DFT results

Formula  Space group  System  Functional  Remark  Result
Al7 In1 N8  Cm, no. 8  substitutional calcium on the aluminum site (CaAl), ordered-alloy cell, site 2a, N coordination number 4, mean interatomic distance to these N atoms 1.91 Å  HSE  the host's gap may be too narrow; not checked against measurements  transition level above valence band (+1/0) 0.24 eV; transition level below conduction band (+1/0) 4.30 eV
α-GeTe  R3m  interstitial Al  r2SCAN+rVV10 with HSE06 band edges  a lower state may be missing; the guest may have taken a host atom's site; spin-orbit coupling matters here, and is left out; this method missed its lab check  transition level above valence band (+1/-1) 0.21 eV; transition level below conduction band (+1/-1) 0.51 eV
Mo_i in amorphous TeO₂  -  averaged over cells with only the lowest-energy site of each counted  r²SCAN  not checked against measurements; a learned potential made the glass  transition level above valence band (+6/+5) 1.11 eV
monoclinic HfO₂  -  tungsten interstitial (Wᵢ), total magnetic moment 1 μB for q = -1 and 0 μB for q = -2  HISS  this method missed its lab check  transition level above valence band (-1/-2) 5.89 eV; transition level below conduction band (-1/-2) 0.69 eV
hexagonal La2O3  P-3m1  Sb on La's site, net spin 1 μB at charge +1 and 0 μB at charge 0  HSE  one charge is never the lowest (negative U)  transition level above valence band (+1/0) 1.80 eV; transition level below conduction band (+1/0) 3.44 eV
zircon-type HfSiO₄  -  substitutional beryllium on the hafnium site (BeHf)  DD-RSH-CAM  a charge may not be stable  transition level above valence band (0/-1) 2.52 eV; transition level below conduction band (0/-1) 6.37 eV; transition level above valence band (-1/-2) 2.73 eV; transition level below conduction band (-1/-2) 6.16 eV
Cr_i in amorphous InGaZnO₄  -  averaged over cells with only the lowest-energy site of each counted  r2SCAN+rVV10 on r2SCAN geometries  not checked against measurements; a learned potential made the glass  transition level above valence band (+4/+3) 0.27 eV
an adatom of Pt on free-standing monolayer 1T-HfSe2  -  -  dielectric-dependent range-separated hybrid r2SCAN  such values missed their lab check  transition level above valence band (0/-1) 1.69 eV; transition level below conduction band (0/-1) 0.36 eV; transition level relative to the vacuum level (0/-1) -4.80 eV